{"formula": "2H-GaAgO2", "case": "(0001) plane strained biaxially by -3.6%", "xc": "PET-MAD-S 1.6+D3(BJ) (machine-learned potential)", "softest optical mode frequency at q = 0 (negative if unstable) [1/cm]": 30.13}